| compound | symmetry | system | functional | remark | result |
|---|---|---|---|---|---|
| Al2O3 on InGa3Zn2O8 (both amorphous) | - | Al atom (bonded to 5 O at 1.76 to 2.04 Å; 2.2 Å from the defect's centre; 2.5 Å into the amorphous Al2O3 from the interface) at an O vacancy (charge +2; 1.9 Å into the amorphous Al2O3 from the interface) in a stack | PBEsol ΔSCF on HSE06 geometries | atoms' shifts narrowly missed their lab check; one small model of the interface; the frozen core made Al's shifts 12% off in test molecules | Al 2p core-level shift with respect to the mean binding energy in the interior of a-Al2O3 without the defect 1.29 eV; initial-state contribution to the Al 2p core-level shift relative to the mean line position inside defect-free amorphous Al2O3 1.39 eV; Al 2p final-state shift, referenced to the mean peak position in the interior of the pristine amorphous Al2O3 -0.10 eV |
| cubic yttrium(III) oxide | No. 206 | Vac_O–Al_Y center, charge 0, on the Y site with 6 O at 2.25 to 2.33 Å, atom: Al with 3 O at 1.84 to 1.89 Å, part of the defect | r2SCAN ΔSCF | such values missed their lab check, which had only other elements | Al 2p XPS chemical shift vs. Al on the Y site (q = 0) -1.08 eV; Al 2p initial-state CLS vs. Al_Y (q = 0) -0.13 eV; final-state contribution to the Al 2p core-level shift relative to Al on the Y site in charge state 0 -0.95 eV |
| HfO2 on Al2O3 (both amorphous) | - | Al atom (bonded to 3 O at 1.78 to 1.89 Å and 1 Hf at 3.10 Å; 1.4 Å from the defect's centre; at the interface) at an O vacancy (charge 0; 0.1 Å into the amorphous Al2O3 from the interface) in a stack | r2SCAN ΔSCF on HSE06 geometries | atoms' shifts narrowly missed their lab check; one small model of the interface; a lower structure may be missing; the frozen core made Al's shifts 12% off in test molecules | change in the same atom's Al 2p binding energy on introducing the defect -0.99 eV |
| monoclinic HfO2(001) between Ti3AlC(001) electrodes | - | Al atom (bonded to 1 O at 1.86 Å and 6 Ti at 2.73 to 3.18 Å; 2.8 Å from the defect's centre; in the electrode's outer plane) at Si on Ti's site (in the electrode's outer plane) in a stack | PBEsol ΔSCF on r2SCAN geometries | atoms' shifts narrowly missed their lab check; one small model of the interface; atoms move off their sites; the stack's own moments are left out; the frozen core made Al's shifts 12% off in test molecules | shift in the aluminum 2p binding energy from its average in the interior of the electrode in the structure without the defect 0.92 eV; initial-state component of the Al 2p binding-energy shift, referenced to the average peak position inside the electrode in the defect-free structure 0.88 eV; final-state (FS) part of the aluminum 2p photoemission shift from the average line inside the electrode before the defect is introduced 0.04 eV |
| amorphous Al2O3 on amorphous SiO2 | - | Al atom (bonded to 5 O at 1.81 to 2.01 Å; 4.0 Å from the defect's centre; at the interface) at an O vacancy with added 2 H (charge +4; 1.4 Å into the amorphous Al2O3 from the interface) in a stack | PBEsol ΔSCF on HSE06 geometries | atoms' shifts narrowly missed their lab check; one small model of the interface; includes a wider rearrangement of the stack; an unsure alignment; the passivant doesn't stay bonded at the defect; the frozen core made Al's shifts 12% off in test molecules | change in the same atom's Al 2p binding energy on introducing the defect 2.96 eV; initial-state component of the Al 2p CLS vs. the same atom in the defect-free cell 2.99 eV; final-state component of the Al 2p CLS vs. the same atom in the defect-free cell -0.03 eV |
| Al2O3/In0.5Ga0.5As(001) with the substrate ending in a cation plane | - | Al atom (bonded to 5 O at 1.83 to 1.95 Å and 1 F at 2.10 Å; bonded to the added F; 2.3 Å into the amorphous Al2O3 from the interface) at a Ga dangling bond (backed by two As and one O) with added F (charge 0; at the interface) in a stack | r2SCAN ΔSCF on HSE06 geometries | atoms' shifts narrowly missed their lab check; one small model of the interface; the alloy is an ordered stand-in; the frozen core made Al's shifts 12% off in test molecules | Al 2p core-level shift with respect to the mean binding energy in the interior of a-Al2O3 without the defect -0.30 eV |
| sinoite (disilicon dinitride oxide) | - | F_O–Al_Si center, charge 0, atom: Al with 3 N at 1.79 to 1.80 Å and 1 F at 1.83 Å, part of the defect | r2SCAN ΔSCF | such values missed their lab check, which had only other elements | Al 2p XPS chemical shift vs. Al on the Si site (q = -1) 1.60 eV; Al 2p initial-state CLS vs. Al_Si (q = -1) 1.59 eV; final-state contribution to the Al 2p core-level shift relative to Al on the Si site in charge state -1 0.01 eV |
| rhombohedral perovskite lanthanum aluminum oxide | - | Vac_O–Mg_Al center, charge +1, atom: Al with 5 O at 1.77 to 1.87 Å, 2.1 Å from the defect | r2SCAN ΔSCF | such values missed their lab check, which had only other elements | binding-energy shift of the Al 2p photoemission peak from its position in the defect-free material 0.24 eV; initial-state component of the aluminum 2p XPS chemical shift, referenced to the defect-free host 0.27 eV; screening contribution to the Al 2p binding-energy shift with respect to the pristine crystal -0.03 eV |
| wurtzite AlN | P63mc | C on N's site next to Zn on Al's site, charge 0, atom: Al with 3 N at 1.87 to 1.92 Å and 1 C at 1.94 Å, 1.9 Å from the defect | r2SCAN ΔSCF | such values missed their lab check, which had only other elements; the ground state's spin is unsure | binding-energy shift of the Al 2p photoemission peak from its position in the defect-free material -0.43 eV; initial-state component of the aluminum 2p XPS chemical shift, referenced to the defect-free host -0.27 eV; screening contribution to the Al 2p binding-energy shift with respect to the pristine crystal -0.16 eV |
| hexagonal germanium oxide | - | Y_Ge–Al_Ge center, charge 0, atom: Al with 4 O at 1.70 to 1.87 Å, part of the defect | PBEsol ΔSCF on r2SCAN geometries | such values missed their lab check, which had only other elements | Al 2p XPS chemical shift vs. Al on the Ge site (q = -1) 1.53 eV |
| Al2O3 on In3GaZn2O8 (both amorphous) | - | Al atom (bonded to 1 F at 1.73 Å and 3 O at 1.77 to 1.80 Å; bonded to the added F; 1.3 Å into the amorphous Al2O3 from the interface) at an O vacancy with added H and F (charge +2; 1.5 Å into the amorphous Al2O3 from the interface) in a stack | r2SCAN ΔSCF on HSE06 geometries | atoms' shifts narrowly missed their lab check; one small model of the interface; includes a wider rearrangement of the stack; the frozen core made Al's shifts 12% off in test molecules | change in the same atom's Al 2p binding energy on introducing the defect 0.75 eV |
| diamond-cubic Ge | Fd-3m | Al on Ge's site next to Bi on Ge's site, at the measured lattice, charge 0, atom: Al with 3 Ge at 2.42 Å and 1 Bi at 2.68 Å, part of the defect | HSE06 ΔSCF on r2SCAN geometries | such values missed their lab check, which had only other elements; one k-point can split like atoms by about 0.3 eV | Al 2p XPS chemical shift vs. Al on the Ge site (q = -1) 0.47 eV |
| monoclinic zirconium oxide | - | Sr_Zr–Al_Zr center, charge -3, atom: Al with 6 O at 1.81 to 2.17 Å, part of the defect | r2SCAN ΔSCF | such values missed their lab check, which had only other elements | Al 2p XPS chemical shift vs. Al on the Zr site (q = -1) -0.63 eV; Al 2p initial-state CLS vs. Al_Zr (q = -1) -0.65 eV; final-state contribution to the Al 2p core-level shift relative to Al on the Zr site in charge state -1 0.02 eV |
| amorphous Al2O3 between Mo(110) electrodes | - | Al atom (bonded to 4 O at 1.83 to 2.01 Å and 2 Mo at 2.80 to 3.14 Å; 2.4 Å into the amorphous Al2O3 from the electrode's outer plane) in a stack | PBEsol ΔSCF on r2SCAN geometries | atoms' shifts narrowly missed their lab check; one small model of the interface; the stack has a lower, rebuilt form; the shift's zero is unsure by a few tenths of an eV; the frozen core made Al's shifts 12% off in test molecules | ΔEB(Al 2p) relative to the a-Al2O3 average taken 3–5.5 Å from the metal electrode -1.00 eV; Al 2p binding energy shift due to initial-state effects, relative to the mean over Al atoms in the amorphous Al2O3 lying 3 to 5.5 Å from the metal -0.06 eV; final-state contribution to the Al 2p core-level shift relative to the mean line in amorphous Al2O3 3 to 5.5 Å from the metal -0.94 eV |
| Al2O3 on InGaZnO4 (both amorphous) | - | Al atom (bonded to 4 O at 1.70 to 1.84 Å; 3.0 Å from the defect's centre; 1.9 Å into the amorphous Al2O3 from the interface) at an O vacancy with added S (charge +2; 0.7 Å into the amorphous InGaZnO4 from the interface) in a stack | r2SCAN ΔSCF on HSE06 geometries | atoms' shifts narrowly missed their lab check; one small model of the interface; includes a wider rearrangement of the stack; atoms move off their sites; the frozen core made Al's shifts 12% off in test molecules | Al 2p core-level shift with respect to the mean binding energy in the interior of a-Al2O3 without the defect 0.52 eV |
| Al2O3/Al0.25Ga0.75N(0001) | - | Al atom (bonded to 4 O at 1.73 to 1.81 Å; 2.2 Å from the defect's centre; 2.6 Å into the amorphous Al2O3 from the interface at the Ga face (0001) of Al0.25Ga0.75N) at an O vacancy (charge +2; 3.0 Å into the amorphous Al2O3 from the interface at the Ga face (0001) of Al0.25Ga0.75N) in a stack | r2SCAN ΔSCF on HSE06 geometries | atoms' shifts narrowly missed their lab check; one small model of the interface; the glass has partly ordered; the frozen core made Al's shifts 12% off in test molecules | change in the same atom's Al 2p binding energy on introducing the defect 1.08 eV |